Calculated properties

rupture of the Ge–H bond of the Ge model cluster Ge(GeH3)2F–H by HF(aq), associative attack at 1 molar etchant, with 3 more water molecules included explicitly / r²SCAN-D4/SMD//B3LYP-D4 (remark: this method missed its lab check; in ωB97M-V/SMD it lies below a neighboring minimum, so is no barrier from that side) / free energy of TS1 with respect to the isolated reactants at 25 °C (Ge–F formation with 2 H transfers) 33.4 kJ/mol
Y-doped polar orthorhombic HfO2 (Pca2₁) with Y on 6.25% of cation sites and charge-compensating vacancies on 1.56% of O sites, (111) thin film under -3% epitaxial strain, equal biaxial, one Hf30Y2O63 SQS supercell, single-domain, Cartesian 1 along the longest lattice vector of the polar cell, 3 along +P with fluorite as the zero of polarization / r²SCAN (remark: not checked against measurements) / out-of-plane d33,f of a substrate-clamped film -4.15 pm/V
the reaction SiIN(CH3)2* → SiN(CH3)2* + I* on Si/Ti-terminated C54-TiSi2(131) (axes a < b < c) / r²SCAN+rVV10//rev-vdW-DF2 (remark: the same calculation in rev-vdW-DF2 missed its lab check; a bond is so stretched that an adsorbate may be little more than its pieces; the barrier may be far too high, as the path may not begin at the reactant's lowest pose; the path may not begin at the reactant's pose; the saddle is mainly another motion than the bond's breaking) / Ea from the adsorbed reactant 1.42 eV
hydrolysis of the Ge-Ge bond in GeH2F-GeH3 (a cluster model of germanium) in aqueous solution, associative route in pure H₂O, 3 explicit waters in addition to the reactants / LC-ωPBE-D3(BJ)/SMD//B3LYP-D4 (remark: this method missed its lab check) / G_rel of the reactant complex (RC) at 25 °C, with the infinitely separated reactants set to zero 23.1 kJ/mol / G_rel of the 1st intermediate (adduct, T = 25 °C, referenced to separated reactants) 83.5 kJ/mol / ΔG‡ of TS2 (Ge–Ge scission, 25 °C) measured from the separated reactants 161.9 kJ/mol / Gibbs energy of the 2nd intermediate with respect to the infinitely separated reactants at 25 °C (bond ruptured, new group attached to the centre) 151.2 kJ/mol / free energy of the product complex with respect to the isolated reactants at 25 °C 12.5 kJ/mol
W(110) (clean surface), reaction MoOCl4 → MoOCl3* + Cl* at a full inhibitor layer of aniline (bound by aniline → C6H6N* + ½ H2; 2.0 per nm²), A = 1.48 nm², P = 10 Pa / transition-state theory on optB88-vdW//r²SCAN+rVV10 (remark: not checked against measurements; with estimated vibrations) / Arrhenius Ea of the reaction from the adsorbed state at 400 °C 0.75 eV / base-10 logarithm of the unimolecular rate constant from the adsorbed state in s⁻¹ at 400 °C 7.6 / log10 of the rate constant of the reverse reaction in s⁻¹ at 400 °C 10.6 / log10 of the gross forward rate per site in s⁻¹ at 400 °C, not corrected for the reverse reaction 4.1
a Si dangling bond (backed by three Si) near the interface of SiO2 on Si(001), 0.7 Å into the Si from interface 2, total charge +1, reaction: Si-H + H on an anion → bare Si + H2 / HISS + transition-state theory with a kT/h prefactor (remark: one path at one site in one model; an end point may not be fully relaxed; the same calculation in HSE06 missed its lab check) / decadic logarithm of the ZPVE-corrected rate constant of the reverse reaction in s⁻¹ at 125 °C 8.3 / decadic logarithm of the ZPVE-corrected rate constant of the reverse reaction in s⁻¹ at 400 °C 10.4
MoP2 [Cmc21, no. 36] / rev-vdW-DF2 / nearest-neighbour Mo-Mo distance 3.158 Å / nearest Mo–P separation 2.486 Å / nearest-neighbour P-P distance 2.173 Å
RuAl [Pm-3m], in shear on (110) along [001], other stresses relaxed / GGA-PBEsol / Cauchy shear stress at 1.4% shear strain 1.88 GPa / Cauchy shear stress at 3.5% shear strain 4.67 GPa / Cauchy shear stress at 7% shear strain 9.02 GPa / Cauchy shear stress at 10.5% shear strain 12.8 GPa / Cauchy shear stress at 14% shear strain 15.6 GPa / Cauchy shear stress at 17.5% shear strain 17.6 GPa